First-principles data

Ti8In [I4/mmm], (100) surface, 4.4 Å film; PBEsol; surface energy 2.23 J/m^2
ordered Cd0.8Zn0.2S0.8Te0.2(100) surface [I-4m2, No. 119], slab thickness = 6.2 Å; LDA (remark: doubtful: it includes the strain energy of another functional's geometry); surface energy 0.50 J/m^2
InK3Br4(100) surface [I4/mmm, No. 139], slab thickness = 16.3 Å; PBEsol; surface energy 0.10 J/m^2
GaZnBa(11-20) surface [P63/mmc, No. 194], slab thickness = 8.7 Å; PBEsol; surface energy 0.76 J/m^2
ordered Rb0.8K0.2F(110) surface [I4/m, No. 87], slab thickness = 12.4 Å; HISS (remark: doubtful: it includes the strain energy of another functional's geometry); surface energy 0.27 J/m^2
Al2InPSb2(11-20) surface [P3m1, No. 156], slab thickness = 4.3 Å; LDA; surface energy 0.51 J/m^2
Ru2IrO6 [P-3m1], (10-11) surface, 11.2 Å film; BEEF-vdW (remark: doubtful: it includes the strain energy of another functional's geometry); surface energy 0.64 J/m^2
AlGaBa(100) surface [P4/nmm, No. 129], slab thickness = 6.7 Å; N12-SX (remark: doubtful: it includes the strain energy of another functional's geometry); surface energy 0.83 J/m^2